Simulation summary

Calculations on monoclinic calcium bismuth tantalum oxide CaBiTaO5 (P21/c) with r2SCANh yield a calculated minimum direct band gap of 3.97 eV, a calculated band gap including spin-orbit coupling of 3.11 eV, a crystallographic density Dx of 7.88 g/cm3 and a ΔE vs. competing phases of 53 meV atom⁻¹.
With DD-RSH-CAM with spin-orbit coupling, we obtain for Cu2Ga2Te3Se (C2) a calculated excess of the smallest direct bandgap over the fundamental bandgap at the DD-RSH-CAM level of 0.00 eV.